{"formula": "GaF3 bulk phase", "sg": "R-3c", "case": "etch reaction GaF3(s) + 3 Hhfac(g) → Ga(hfac)3(g) + 3 HF(g)", "xc": "HSE06-D3(BJ)//r²SCAN+rVV10", "remark": "only r2SCAN+rVV10 has a lab check's verdict", "total reaction energy per atom removed [eV]": 1.11}
{"formula": "the aqueous cleavage of the Si-C bond of SiF-CH2 at a corner of the cage Si4(CH2)6, whose other corners bear H (a cluster model of SiC) by HF", "case": "3 further explicit waters, etchant at 1 mol/L, associative path", "xc": "r²SCAN-D4/SMD//B3LYP-D4", "remark": "this method missed its lab check", "Gibbs free energy barrier at 25 °C (largest rise from the reactants or any preceding minimum) [kJ/mol]": 160.9, "log10 of the reaction rate per bond in 1/s from the Eyring equation at 25 °C with 1 M etchant": -15.4}
{"formula": "gaseous Mo(NtBu)(OH)", "case": "name: (tert-butylimido)(hydroxo)molybdenum", "xc": "ωB97M-V without VV10//ωB97X-D3(BJ)", "remark": "not checked against measurements", "average static electronic dipole polarizability [Å^3]": 17.0}
{"formula": "an isolated pair of neutral I and Hf atoms", "case": "lowest electronic state found", "xc": "scalar-relativistic r²SCAN", "energy gap between the two lowest electronic configurations found at 0.4 Å [eV]": 0.83, "energy gap between the two lowest electronic configurations found at 0.45 Å [eV]": 0.87, "energy gap between the two lowest electronic configurations found at 0.5 Å [eV]": 0.38, "energy gap between the two lowest electronic configurations found at 1.1 Å [eV]": 0.32, "energy gap between the two lowest electronic configurations found at 1.2 Å [eV]": 0.93, "energy gap between the two lowest electronic configurations found at 1.3 Å [eV]": 0.56}
{"formula": "amorphous SiO2 with 4.1 Si-CH3 groups/nm²", "case": "surface Si atom (bonded to 2 O and C, and to O of the adsorbate; 1.8 Å below the adsorbate-free surface's top heavy atom) beside reacted acetic acid (turned into C3H7O2 (with CH3 from the slab, on Si)), adsorbed at a surface density of 0.69 × 10¹⁴ per cm²", "xc": "r²SCAN+rVV10", "remark": "one small patch, and a learned potential made the glass; other products may be lower", "Si-O bond distance [angstrom]": 1.64, "Si-C bond distance [angstrom]": 1.84, "Si–O bond length to the adsorbate [angstrom]": 1.62}
{"formula": "Si(110), with one H on each top Si atom, after adsorbing 1.6 H per nm²", "case": "removal of one surface atom as SiH2(g), 1.25 nm² cell", "xc": "r²SCAN+rVV10", "remark": "not checked against measurements; a rebuilt layer, which a real surface needn't reach; an upper bound", "lowest removal energy found among the sites, with any ligands supplied by the surface [eV]": 3.78}
{"formula": "ZnO bulk phase", "sg": "P63mc", "case": "etch reaction ZnO(s) + 2 HCl(g) + PMe3(g) → ZnCl2(PMe3)(g) + H2O(g)", "xc": "RPBE//r²SCAN+rVV10", "remark": "only r2SCAN+rVV10 has a lab check's verdict", "total reaction energy per atom removed [eV]": -1.58}
{"formula": "bare Mo(110) surface", "case": "MoCl5 adsorbed on a full inhibitor layer of hexanethiol (bound by HexSH → C6H13* + S* + ½ H2; 2.6 per nm²), supercell area of 1.54 nm²", "xc": "transition-state theory on rev-vdW-DF2//r²SCAN+rVV10", "remark": "not checked against measurements; the adsorbed precursor is ionized, so this holds only at about one per cell; with estimated vibrations", "Arrhenius desorption activation energy of the intact molecule at 400 °C [eV]": 1.44, "log10 of the first-order rate constant for molecular desorption in s⁻¹ at 250 °C": 2.9, "log10 of the first-order rate constant for molecular desorption in s⁻¹ at 400 °C": 6.0, "log10 of the first-order rate constant for molecular desorption in s⁻¹ at 550 °C": 8.0}
{"formula": "gaseous Mo(EtCp)⁻", "case": "septet, anion of: (ethylcyclopentadienyl)molybdenum", "xc": "ωB97M-V//ωB97X-D3(BJ)", "remark": "the quintet is spin-contaminated, so the true gap may differ much", "relative electronic energy of the quintet state (septet = 0) [eV]": 0.43}
{"formula": "Si dangling bond (backed by one Ge, one O and one Si) with added CH3 near the interface of HfO2/SiO2 on Si0.75Ge0.25(001) strained to Si", "case": "interface 1 (upper (001) face of Si0.75Ge0.25 under SiO2), 0.6 Å into Si0.75Ge0.25", "xc": "HISS", "remark": "one site in one model; shallow levels aren't counted; a lower structure may be missing", "sole stable charge state within the Si0.75Ge0.25 band gap [e]": 0.00}
{"formula": "amorphous Si3N4 with 4.3 NH2 and 4.3 NH per nm²", "case": "reaction Ta(NtBu)(NMe2)3 → TaC10H27N4* (in which the surface's N-Si bond parts; Ta(NtBu)(NMe2)3 = (tert-butylimido)tris(dimethylamido)tantalum), 1.16 nm² cell", "xc": "rev-vdW-DF2//r²SCAN+rVV10", "remark": "r2SCAN+rVV10 missed its lab check on barriers; crowded by its periodic images; its edge-sharing tetrahedra may be unusually reactive; one patch of a glass that a learned potential made; the slab has a lower form", "Ea from the adsorbed state [eV]": 1.25}
{"formula": "Hhfac adsorbed on Rh(211)", "case": "Hhfac: hexafluoroacetylacetone (enol)", "xc": "detailed balance with unit sticking on rev-vdW-DF2", "remark": "this method missed its lab check on binding energies", "lg(k_des/s⁻¹) at T = 200 °C": -3.8, "lg(k_des/s⁻¹) at T = 300 °C": 0.2, "lg(k_des/s⁻¹) at T = 400 °C": 2.9}
{"formula": "Al-terminated θ-CuAl2(110) / Si-terminated fluorite CoSi2(111) junction", "case": "layers listed bottom to top, 4:7 commensurate supercell, up to 1.8% strain, close-packed directions misaligned by 9° between successive crystals", "xc": "PBEsol", "remark": "the same calculation in r2SCAN missed its lab check; an idealized interface; a lower structure may exist", "work of adhesion of CoSi2 on CuAl2 [J/m^2]": 2.10}
{"formula": "wet-etch step in which H3PO4(aq) cleaves the Ga-O bond of Ga(OH)2(H2O)-OSn(OH)3 (a cluster standing in for IGZO, ITO or another oxide of In, Ga, Zn or Sn)", "case": "extra explicit waters: 3, etchant: 1 M, path: new group binds to the metal first", "xc": "PBE0-D3(BJ)/SMD//B3LYP-D4", "remark": "this method missed its lab check; includes the metal's uptake of water; the metal may hold too few waters; forms with a further bridge, which can be much lower, were left out", "Gibbs free energy of the reactant complex relative to the separated reactants at 25 °C [kJ/mol]": -70.1, "ΔG_TS1 referenced to the separate reactants (Ga–O bond making and H transfer, T = 25 °C) [kJ/mol]": -59.3, "G_rel of the intermediate after coordination of a new non-water ligand to the metal and before bond cleavage (25 °C, reference: separated reactants) [kJ/mol]": -81.2, "Gibbs free energy change from the separated reactants to the product complex at 25 °C [kJ/mol]": -66.6}
{"formula": "the aqueous cleavage of the Hf-N bond of Hf(NH2)3-NHHf(NH2)3 (a cluster model of a nitrogen-rich nitride of Hf) by HCl", "case": "3 further explicit waters, etchant at 1 mol/L, its parts already together, a path on which the metal first binds the new group", "xc": "LC-ωPBE-D3(BJ)/SMD//B3LYP-D4", "remark": "this method missed its lab check; includes the metal's uptake of water; the metal may hold too few waters; forms with a further bridge, which can be much lower, were left out", "Gibbs free energy of the reactant complex relative to the separated reactants at 25 °C [kJ/mol]": -445.3, "G_rel of the intermediate after coordination of a new non-water ligand to the metal and before bond cleavage (25 °C, reference: separated reactants) [kJ/mol]": -475.5, "Gibbs free energy change from the separated reactants to the product complex at 25 °C [kJ/mol]": -418.3}
{"formula": "gaseous Mo(NtBu)Me2", "case": "name: (tert-butylimido)dimethylmolybdenum", "xc": "ωB97X-D3(BJ)", "molybdenum–nitrogen distance [angstrom]": 1.708, "center-to-ligand d_min(Mo–C) [angstrom]": 2.125, "longest centre–ligand distance r_max(Mo–C) [angstrom]": 2.154, "C–Mo–C angle [degrees]": 122, "smallest angle between Mo–C and Mo–N bonds at the same Mo atom [degrees]": 113, "largest ∠C–Mo–N [degrees]": 125}
{"formula": "the gas-phase ion-pair formation e⁻ + SbH2I → SbH2⁺ + I⁻ + e⁻", "xc": "B2GP-PLYP-D3(BJ)//ωB97X-D3(BJ)", "remark": "not checked against measurements", "thermochemical threshold Eth(0 K) [eV]": 7.81}
{"formula": "vacuum-separated HfO2 (110) slab containing 6 cation planes and constructed from the tetragonal structure (space group P42/nmc)", "case": "3.6 × 3.6 × 5.2 Å cell setting, -3% equibiaxial strain, adsorbate-free", "xc": "r²SCAN+rVV10", "remark": "not checked against measurements; it may have no barrier to the lower form; only metastable", "layer-resolved ECoN averaged over both slab faces, cation layer 1 from the surface": 4.9, "layer-resolved ECoN averaged over both slab faces, cation layer 2 from the surface": 6.7, "layer-resolved ECoN averaged over both slab faces, cation layer 3 from the surface": 7.1}
{"formula": "Ca and Ta co-doped wurtzite AlN (4.17% and 2.08% of cation sites, respectively)", "case": "zero pressure, one Al45Ca2TaN48 SQS", "xc": "r²SCAN+rVV10", "(Z*11 + Z*22)/2 of Al, mean, with axis 3 along c [e]": 2.55, "mean c-axis Born effective charge of Al [e]": 2.71, "(Z*11 + Z*22)/2 of Ca, mean, with axis 3 along c [e]": 2.15, "mean c-axis Born effective charge of Ca [e]": 2.21, "(Z*11 + Z*22)/2 of Ta, mean, with axis 3 along c [e]": 3.70, "mean c-axis Born effective charge of Ta [e]": 4.40}
{"formula": "HF adsorbed on GaAs(100)-(2×2), ending in As-S pairs", "case": "not dissociated, surface concentration 0.78E14 cm-2", "xc": "rev-vdW-DF2//r²SCAN+rVV10", "remark": "not checked against measurements", "E_slab+ads − E_slab − E_ads,free [eV]": -0.35}
{"formula": "rhombohedral lithium barium magnesium germanide Li2BaMg2Ge2", "sg": "No. 166", "case": "r²SCAN geometry", "xc": "LAK + Boltzmann transport with a constant mean free path", "remark": "the same calculation in r2SCAN missed its lab check; its Fermi surface is small, so slight doping could change this greatly", "ordinary Hall coefficient R0 at 295 K in a weak field parallel to a (negative for electron-like carriers) [×10⁻¹⁰ m³/C]": -322, "295 K low-field ordinary Hall coefficient (B along c, electrons negative, holes positive) [×10⁻¹⁰ m³/C]": 291, "ordinary RH at 295 K (low-field limit, directional average, negative if electron-like) [×10⁻¹⁰ m³/C]": -118}
{"formula": "InGaZnO4 (amorphous, quench rate = 270 K/ps)", "case": "O atom (bonded to 2 In, 1 Ga and 1 Zn; to 2 In and 1 Ga without the defect; 3.74 Å from the defect) at interstitial H (charge +1; as a hydroxyl; nearest metals Zn at 2.3 Å, Zn at 2.4 Å, Ga at 2.5 Å, Ga at 2.8 Å and In at 3.2 Å)", "xc": "r2SCAN", "remark": "not checked against measurements; a learned potential made the glass; without the cell's charged background, about 0.2 eV higher per unit of positive charge; with the core hole its sign may differ", "initial-state contribution to the O 1s binding energy shift from the average over O atoms in the defect-free film [eV]": 0.14, "initial-state O 1s core-level shift (CLS) from the same atom's binding energy in the pristine structure [eV]": 0.34}
{"formula": "gaseous Zr(OtBu)3⁺", "case": "singlet, cation of: tris(tert-butoxo)zirconium", "xc": "ωB97X-D3(BJ)", "vibrational zero-point energy [eV]": 10.331}
{"formula": "Zn(acac) adsorbed on Ir(111)", "case": "acac: acetylacetonate", "xc": "rev-vdW-DF2", "shortest Zn–Ir bond length between adsorbate and surface [angstrom]": 2.55, "shortest C–Ir bond length between adsorbate and surface [angstrom]": 2.19, "shortest O–Ir bond length between adsorbate and surface [angstrom]": 2.09, "longest C–C bond in the adsorbed species [angstrom]": 1.52, "r_max(Zn–O), adsorbate-internal bonds [angstrom]": 2.21, "r_max(C–O), adsorbate-internal bonds [angstrom]": 1.40}